Simulation summary

Nb$_5$WPb$_2$ (P4mm, No. 99) by r²SCAN → atomic volume 20.8 Å³ per atom
Li$_2$SrLaMgScN$_4$ (P2$_1$, No. 4) by HSE → theoretical E$_{gap}$ 2.66 eV
V$_2$W$_3$O$_{12}$ (Pbcn, No. 60) by r²SCAN (remark: the magnetic order is undecided) → largest local moment 1.45 Bohr magnetons, magnetization 0.16 T
SiC (P21) by r²SCAN → D$_{calc}$ 3.19 g/cm³, energy above the lowest-energy combination of other phases 39 meV/atom, cohesive energy E$_c$ 6.40 eV atom⁻¹ [measured: SiC (6H, 15R and 3C mixture): density 3.22 g/cm³ (ceramic, hot-pressed, mixed polytypes); SiC (phase not stated): cohesive energy 283 kcal/mol (heat of vaporization)]
GaNbSi2N4 (P-6m2) by r²SCAN → atomic volume 11.5 Å³ per atom
Cs$_6$As$_2$Se$_7$ (P2$_1$, No. 4) by HSE06+D3 → atomic volume 38.1 Å³ per atom
CoNiBeSi (P4/nmm, No. 129) by r²SCAN → energy above the lowest-energy combination of other phases 2 meV/atom, density of states at the Fermi level 0.33 per eV per atom
chalcopyrite ZnSiP$_2$ (I$\bar{4}$2d, No. 122), (102) facet by r2SCAN+rVV10 → surface energy per unit area 1.16 J m⁻²